r2SCAN+rVV10 predicts that La2MgBi (space group P4/mmm) has a real part of the dielectric function at 633 nm of 7.3 and an ε_2 at 633 nm of 23. r2SCAN predicts that tetragonal NiIr3Si2 (space group P-4m2) has an Ir–Si nearest-neighbor distance of 2.39 Å and a Ni–Si nearest-neighbor distance of 2.39 Å. r2SCAN predicts that monoclinic ScTa2NbC4 (space group P2/m) has a Fermi-level DOS including spin-orbit effects of 0.27 per eV per atom and a cohesive energy per atom with spin-orbit coupling (SOC) of 7.76 eV/atom. r2SCAN predicts that rhombohedral VFe3Si4 (space group R3) has a Fe–Si nearest-neighbor distance of 2.26 Å and a V–Si nearest-neighbor distance of 2.38 Å.